Calculated properties

HISS predicts that NbW2Al (space group Immm) (remark: doubtful: it relaxed to a cell whose proportions differ from the given one's by over 8%) has a volume of 16.1 Å³/atom.

r2SCAN+SOC gives a neutral chlorine vacancy defect (v_Cl) in a sheet of ZrCl (36-atom supercell, Zr-rich conditions) (remark: doubtful: it includes the strain energy of another functional's geometry) a formation energy of 0.95 eV.

DFT-r2SCAN gives In6P4SbAs (space group C222) a formation energy of -0.33 eV/atom.

HISS gives the (100) surface of AgCuSb (space group P4/nmm) (12.5 Å film) (remark: doubtful: it includes the strain energy of another functional's geometry) a surface energy of 0.68 J/m2.

DFT-r2SCAN gives the Ti2Cu3Al (100) surface (space group Cmmm) (thickness t = 4.1 Å) a density of states within about 0.2 eV of the Fermi level of 0.801 states/eV per atom, a spin polarisation near the Fermi level of -0.91 % and a largest spin moment on one atom of 0.857 μB.

DFT-r2SCAN predicts that HfMoN2 (space group Pnma) has a volume of 10.8 Å³/atom.

DFT (LDA) predicts that a two-dimensional (2D) nanosheet of Sb6STe8 (remark: doubtful) has an ionization potential of 5.39 eV.

DFT-HSE06 predicts that a platinum-on-iridium substitution (Pt_Ir) in double perovskite Ba2LuIrO6 (site fraction 1/4) has a net spin moment of the cell of 7 μB and a largest spin moment on one atom of 1.346 μB.

DFT-r2SCAN predicts that HfAgZn (space group P-62m) has an elastic constant C33 of 124.2 GPa, an elastic constant C44 of 48.00 GPa, a Poisson's ratio (Hill average) of 0.338, a longitudinal speed of sound in a polycrystal of 3.958 km/s, a transverse speed of sound in a polycrystal of 1.957 km/s and an elastic Debye temperature of 252.1 K.

DFT-r2SCAN gives a neutral native scandium interstitial (Sc_i) in Sc8InS4 (space group I4/m) (supercell of 26 atoms) a density of states within about 0.4 eV of the Fermi level of 0.700 states/eV per atom.

HSEsol gives the (100) surface of ScCo4Sb2 (space group P42/mnm) (3.6 Å film) (remark: doubtful: it includes the strain energy of another functional's geometry) a surface energy of 1.22 J/m2.

rVV10 predicts that a neutral selenium vacancy defect (v_Se) in ordered WSe0.5Te1.5 (space group P-6m2) (48-atom supercell, referenced to the pure elements) has a formation energy of 3.63 eV.